Formula, Symmetry, Case, Method, Result
monoclinic Pt2CoGa, P2/m, -, DFT-r2SCAN, crystallographic density D_x 15.36 g/cm³; cohesive energy per atom 5.12 eV/atom; N(E_F) 0.423 per eV per atom
orthorhombic LiBiMgMoO6, Pnma, -, DFT-HSE06, "computed smallest direct band-gap energy E_g,dir 4.40 eV; bandgap calculated with spin–orbit coupling (SOC) 4.21 eV"
Zn13InAsS13, R3, -, r2SCANh, volume 20.2 A^3/atom
monoclinic Sr3MoO6, P2_1/c, -, DFT-r2SCAN, E_f -2.87 eV/atom
rhombohedral LuAl3C3, R3m, -, DFT-r2SCAN, volume 12.1 A^3/atom
Sb4Si3O12, I-43d, -, DFT-HSE06, "computed smallest direct band-gap energy E_g,dir 5.44 eV; bandgap calculated with spin–orbit coupling (SOC) 5.35 eV"
Ba4Al6O13, I-43m, -, DFT-HSE06, computed energy band gap 4.62 eV
monoclinic Ca9Ge2S8, P2, -, DFT-r2SCAN, K_0 49 GPa
monoclinic Sb15IF48, Cm, -, optB86b-vdW, volume 16.3 A^3/atom
tetragonal MgHg2CdGe2Si2P8, P-4, -, DFT-r2SCAN, crystallographic density D_x 4.72 g/cm³; energy relative to the most stable decomposition products 19 meV atom⁻¹; cohesive energy per atom 3.20 eV/atom
orthorhombic TbIrSe3, Pnma, -, "the study of doping limits (r2SCAN+rVV10, against HSE06's band edges)", p-type pinning energy relative to the VBM -1.06 eV; CBM energy minus n-type Fermi-level pinning energy 0.66 eV
MoBeB, P63/mmc, (10-12) surface, DFT (LDA), surface formation energy 2.83 J/m^2
YAu3, Pmmn, -, DFT-r2SCAN, K_0 112 GPa
triclinic Ca7La16BeSn8O48, P1, -, "a learned potential, on a structure that the potential relaxed and DFT didn't", "volume after relaxation with a machine-learning interatomic potential instead of DFT 14.07 A^3/atom; MLIP formation energy (MLIP-relaxed structure, no DFT relaxation) -3.166 eV/atom; ML-potential decomposition energy (negative if stable, structure relaxed by the potential and not by DFT) 46 meV atom⁻¹"
wurtzite magnesium selenide(11-20) surface, P6_3mc, -, DFT-r2SCAN, surface formation energy 0.51 J/m^2
trigonal Sr2Mg3AgAs4, P3m1, -, DFT-r2SCAN, volume 24.7 A^3/atom